Simulation summary

Cd2HgMgTe4 (Cm) by LDA -> atomic volume 33.2 Å³ per atom